| formula | symmetry | system | method | result |
|---|---|---|---|---|
| tetragonal Ga2InN3 | No. 119 | uniaxial strain ∥ [001]: +2% | r2SCAN meta-GGA | min. optical phonon freq. at Γ (imag. as negative) 125.3 cm-1 |
| PbSiAs2 | R3m | - | PET-MAD-S 1.6+D3(BJ) (machine-learned potential) | min. optical phonon freq. at Γ (imag. as negative) 47.36 cm-1 |
| orthorhombic SnO | No. 31 | +5.4% [001]/[100] shear strain | PBE+D3(BJ) | min. optical phonon freq. at Γ (imag. as negative) 95.65 cm-1; direction-averaged optical dielectric constant 7.498 |
| trigonal MgHg2Te3 | No. 156 | - | AM05 | min. optical phonon freq. at Γ (imag. as negative) 20.84 cm-1 |
| trigonal ordered Ge0.75Si0.25 | No. 164 | (11-20)-plane biaxial strain: +1% | PET-OMAD-S (machine-learned potential) | min. optical phonon freq. at Γ (imag. as negative) 51.02 cm-1 |
| monoclinic ordered Sn0.125Si0.875C | No. 6 | +6.75% [010]/[001] shear strain | GGA-PBE | min. optical phonon freq. at Γ (imag. as negative) 119.8 cm-1; direction-averaged optical dielectric constant 7.588; direction-averaged n(0) 2.755 |
| alpha-Zr | P63/mmc | - | SevenNet-0 (machine-learned potential) | min. optical phonon freq. at Γ (imag. as negative) 57.41 cm-1 |
| hexagonal Na3Sb | - | (0001)-plane biaxial strain: +0.8% | GGA-PBEsol | min. optical phonon freq. at Γ (imag. as negative) 43.54 cm-1 |